First-principles data

N2 adsorbed on Ru(0001) precovered with 3.1 Me-amd per nm² (1.59 nm² cell, Me-amd: N,N'-dimethylacetamidinate) was studied in rev-vdW-DF2 (remark: this method missed its lab check on clean surfaces; the clean surface's cell may differ in width), where its adsorption energy relative to that on the clean surface (positive = destabilized) equals -0.05 eV.
Mo((CH3)3CN)2(N(CH3)2)2 adsorbed on Mo(321) precovered with 5.4 CO per nm² (1.67 nm² cell) was studied in optB88-vdW//rev-vdW-DF2 (remark: the same calculation in rev-vdW-DF2 missed its lab check on clean surfaces; an adsorbed state may be short-lived), where its adsorption energy relative to that on the clean surface (positive = destabilized) equals 1.16 eV.
NH2 adsorbed on Rh(111) precovered with 1.3 hfac per nm² (1.57 nm² cell, hfac: hexafluoroacetylacetonate) was studied in optB88-vdW//rev-vdW-DF2 (remark: the same calculation in rev-vdW-DF2 missed its lab check on clean surfaces; the clean surface's cell may differ in width), where its adsorption energy relative to that on the clean surface (positive = destabilized) equals -0.24 eV.